DFT results

Calculations on MgH4O2BrCl in Cm, #8 with GGA-PBEsol yield a low-frequency dielectric constant of 5.3.